DFT results

According to GGA-PBE, rock-salt strontium monoselenide has a highest phonon at Γ with LO-TO splitting of 193 cm⁻¹ and a LO phonon at Γ of 193 cm⁻¹. When it is measured, the zone-centre LO phonon is 201 cm⁻¹. At the DFT-LDA level, zircon-type scandium(III) phosphate (I41/amd) shows a highest phonon at Γ with LO-TO splitting of 1204 cm⁻¹. At the r2SCAN+D3 level, cryolite-type potassium hexafluoroyttrate (P21/c) shows a highest phonon at Γ with LO-TO splitting of 475 cm⁻¹. According to revPBE, HgCr2S4 (Fd-3m) (remark: the same as without the splitting, since it is a metal in revPBE) has a highest phonon at Γ with LO-TO splitting of 349 cm⁻¹. According to GGA-PBE, tetragonal Na3PS4 (P-421c) has a highest phonon at Γ with LO-TO splitting of 541 cm⁻¹. At the DFT-LDA level, tetragonal mercury monochloride (I4/mmm) shows a highest phonon at Γ with LO-TO splitting of 277 cm⁻¹. According to revPBE+D3, K2SO4 (Pnma) has a highest phonon at Γ with LO-TO splitting of 1142 cm⁻¹. At the r2SCAN+rVV10 level, Ba3V2O8 (R-3m) shows a highest phonon at Γ with LO-TO splitting of 938 cm⁻¹. At the DFT-LDA level, rhombohedral tin arsenide (Sn4As3) (R-3m) (remark: the same as without the splitting, since it is a metal in LDA) shows a highest phonon at Γ with LO-TO splitting of 168 cm⁻¹. According to PBE0, rock-salt cadmium monoxide has a highest phonon at Γ with LO-TO splitting of 474 cm⁻¹ and a LO phonon at Γ of 474 cm⁻¹. Experimentally, it has a zone-centre LO phonon of 527 cm⁻¹ (cubic). At the revPBE+D3 level, wakefieldite-(Nd) (neodymium orthovanadate) shows a highest phonon at Γ with LO-TO splitting of 927 cm⁻¹. According to revPBE+D3, galena (PbS) (Fm-3m) has a highest phonon at Γ with LO-TO splitting of 217 cm⁻¹ and a LO phonon at Γ of 217 cm⁻¹. Experiment gives it a zone-centre LO phonon of 223 cm⁻¹ (cubic). At the PBE+U level, delafossite copper(I) ferrite (R-3m) shows a highest phonon at Γ with LO-TO splitting of 639 cm⁻¹. At the r2SCAN0 level, α-CsCl (Pm-3m) shows a highest phonon at Γ with LO-TO splitting of 159 cm⁻¹ and a LO phonon at Γ of 159 cm⁻¹. In experiments on it, the zone-centre LO phonon is 165 cm⁻¹ (CsCl type, infrared reflectivity oscillator fit). At the r2SCAN+rVV10 level, Na2Ti3O7 (P21/m) shows a highest phonon at Γ with LO-TO splitting of 963 cm⁻¹. According to r2SCAN+rVV10, zero-dimensional perovskite tetracesium lead hexabromide (R-3c) has a highest phonon at Γ with LO-TO splitting of 131 cm⁻¹.